Calculated properties

At the LDA level, KMgBiBr6 (P312) shows a direction-averaged hole mass m_h (harmonic mean) of 3.142 m₀, a modulus of rigidity (Hill average) of 6.56 GPa, a polycrystalline Young's modulus (Hill) of 17.66 GPa, a C11 of 37.03 GPa and a C12 of 22.21 GPa. At the HSE06 level, orthorhombic NbRuIrCu (Pmmm) (remark: without LO-TO splitting) shows a highest-frequency Γ mode without LO–TO splitting of 231 cm-1.